bare (100)-oriented TiN relative to amorphous Si<sub>3</sub>N<sub>4</sub> with surface group densities of 4.3 nm⁻² for NH<sub>2</sub> and 4.3 nm⁻² for NH, initial uptake of RuO4 after the inhibitor butanethiol (100 Pa; a full layer wherever it stays), precursor at 10 Pa by transition-state theory on rev-vdW-DF2//r2SCAN+rVV10 (no better than guessing on published processes) (remark: this method missed its lab check on sticking probabilities; first steps on ideal surfaces, not a film's selectivity; one patch of a glass that a learned potential made; the limits are for a further step that takes 1 s or no time; the slab has a lower form; this approach missed its lab check on selectivity; uptake on TiN(100) is rough) → lower-bound log₁₀ uptake-rate ratio, TiN(100)/Si<sub>3</sub>N<sub>4</sub>, at 350 °C -3.4, upper-bound log10 uptake-rate ratio TiN(100)/Si<sub>3</sub>N<sub>4</sub> at 350 °C -1.1